Calculations on AlH(CH3) adsorbed on Al-terminated RuAl(100) precovered with 13.0 F per nm² (1.07 nm² cell) with rev-vdW-DF2 (remark: this method missed its lab check on clean surfaces; a bond is so stretched that an adsorbate may be little more than its pieces; the layer rearranges into a higher form than its reference, and a lower one may exist) yield an energy of formation from Al(s) and CH4(g) of -2.81 eV.

With RPBE//rev-vdW-DF2, we obtain for Rh(C2H4)2Cp adsorbed on Rh(211) precovered with 7.9 O per nm² (1.78 nm² cell) (remark: the same calculation in rev-vdW-DF2 missed its lab check on clean surfaces) a formation energy (against Rh(C2H4)2Cp(g)) of 1.84 eV and a ΔE_ads relative to the clean surface (positive = weaker adsorption) of 2.10 eV.

Calculations on SiH3SiH2 adsorbed on the Si-terminated (110) face of Mo3Si after preadsorption of 3.7 PF3 species per nm² (1.35 nm² cell) with optB88-vdW//rev-vdW-DF2 (remark: the same calculation in rev-vdW-DF2 missed its lab check on clean surfaces; the layer rearranges into a higher form than its reference, and a lower one may exist) yield an energy of formation from SiH4(g) and H2(g) of -0.96 eV.

With r²SCAN+rVV10//rev-vdW-DF2, we obtain for SiHCl2 adsorbed on silicon-terminated PtSi(011) (lattice axes b < a < c) with a precoverage of 17.7 Pt per nm² (1.58 nm² cell) (remark: the same calculation in rev-vdW-DF2 missed its lab check on clean surfaces; an adsorbed state may be short-lived) an energy of formation from HCl(g), SiH4(g) and H2(g) of -3.39 eV and a ΔE_ads relative to the clean surface (positive = weaker adsorption) of -0.54 eV.

Calculations on an interstitial H defect in the near-interface region of an Al2O3/4H-SiC(0001) stack (3.8 Å into the amorphous Al2O3 from interface 2, the C face, (000-1), of 4H-SiC against Al2O3, bonded to 2 O at charge +1, bonded to 1 O at charge -1, Fermi level at the VBM of 4H-SiC, against H2 molecules) with HISS (remark: one site in one model; includes a wider rearrangement of the stack; not checked against measurements) yield a defect formation energy in charge state +1 of -1.80 eV.

Calculations on atomic H adsorbed on Ir(211) precovered with 2.2 hfac per nm² (1.82 nm² cell, hfac: hexafluoroacetylacetonate) with r²SCAN+rVV10//rev-vdW-DF2 (remark: the same calculation in rev-vdW-DF2 missed its lab check on clean surfaces) yield a formation energy referenced to gas-phase H2 of -0.73 eV.

With HISS, we obtain for interstitial-type H defect near the boundary of non-crystalline La2O3 on non-crystalline HfO2 (0.7 Å into the amorphous La2O3 from interface 1, bonded to 1 O at charge +1, bonded to 1 Hf + 2 La at charge -1, Fermi level at the VBM of amorphous La2O3, against H2 molecules) (remark: one site in one model; not checked against measurements) a defect formation energy in charge state 0 of 2.38 eV.

Calculations on CH3NC(CH2)NCH3 adsorbed on Al/Cu-terminated θ-CuAl2(101) with rev-vdW-DF2 (remark: this method missed its lab check) yield an energy of formation from CH4(g), NH3(g) and H2(g) of 3.63 eV.